{"compound": "dissociation of gaseous IrO2H⁺ into Ir(O)H and O⁺", "method": "ωB97M-V//ωB97X-D3(BJ)", "remark": "not checked against measurements", "energy of dissociation at 0 K [eV]": 8.50}
{"compound": "gas-phase dissociation ReO2Me⁻ → Re(O)Me + O⁻", "method": "ωB97M-V//ωB97X-D3(BJ)", "remark": "not checked against measurements", "energy of dissociation at 0 K [eV]": 7.40}
{"compound": "gas-phase dissociation SiMeBr3⁺ → SiBr3⁺ + CH3", "method": "ωB97M-V//ωB97X-D3(BJ)", "remark": "not checked against measurements", "energy of dissociation at 0 K [eV]": 1.42}
{"compound": "NH2⁺ formation by elimination of neutral MgF from gas-phase MgF(NH2)⁺", "method": "ωB97M-V//ωB97X-D3(BJ)", "remark": "not checked against measurements", "energy of dissociation at 0 K [eV]": 5.70}
{"compound": "gas-phase dissociation MgH(OiPr)⁺ → Mg(OiPr)⁺ (rearranged) + H", "method": "ωB97M-V//ωB97X-D3(BJ)", "remark": "not checked against measurements", "energy of dissociation at 0 K [eV]": 1.28}
{"compound": "gas-phase dissociation SnF4(NHMe2)⁻ → SnF4⁻ + HNMe2", "method": "ωB97M-V//ωB97X-D3(BJ)", "remark": "not checked against measurements", "energy of dissociation at 0 K [eV]": 0.43}
{"compound": "gas-phase dissociation GaH(OtBu)⁺ → Ga(OtBu) + H⁺", "method": "ωB97M-V//ωB97X-D3(BJ)", "remark": "not checked against measurements", "energy of dissociation at 0 K [eV]": 7.77}
{"compound": "the gas-phase dissociation AlMe(NiPr2)⁻ → Al(NiPr2) + CH3⁻", "method": "ωB97M-V//ωB97X-D3(BJ)", "remark": "not checked against measurements", "energy of dissociation at 0 K [eV]": 2.52}
{"compound": "gas-phase dissociation GeMe(OH)2⁺ → GeMe(OH)⁺ + OH", "method": "ωB97M-V//ωB97X-D3(BJ)", "remark": "not checked against measurements", "energy of dissociation at 0 K [eV]": 4.19}
{"compound": "gas-phase dissociation CoEt(CO)3⁻ (rearranged) → Co(CO)3 + C2H5⁻", "method": "ωB97M-V//ωB97X-D3(BJ)", "remark": "not checked against measurements; the double hybrid and the other functionals disagree", "energy of dissociation at 0 K [eV]": 3.14}
{"compound": "gas-phase dissociation InMe(NH2)2⁻ → InMe(NH2)⁻ + NH2", "method": "ωB97M-V//ωB97X-D3(BJ)", "remark": "not checked against measurements; a structure keeps a stray imaginary mode", "energy of dissociation at 0 K [eV]": 1.96}
{"compound": "the gas-phase dissociation CF2ClBr⁺ → CF2Br⁺ + Cl", "method": "ωB97M-V//ωB97X-D3(BJ)", "remark": "not checked against measurements", "energy of dissociation at 0 K [eV]": 0.77}